Pt(111) with Si at the transition state for inward diffusion (2.1 Si atoms/nm², between its most stable site on the surface and that up to 2.15 Å deep) was studied in rev-vdW-DF2 (remark: the saddle leads to a state with a displaced host atom), where its height of Si above the clean surface's top atoms equals 0.93 Å, its distance from Si to the nearest Pt equals 2.19 Å and its Bader charge of Si equals 1.61 e. Si in place of one N atom in the top plane of the TiN(100) surface (Si relaxes off the site) was studied in rev-vdW-DF2, where its height of Si above the clean surface's top atoms equals 1.15 Å, its displacement of Si from the lattice site equals 1.15 Å, its distance from Si to the nearest Ti equals 2.55 Å, its Bader charge of Si equals -1.14 e and its largest displacement of a host atom equals 0.13 Å.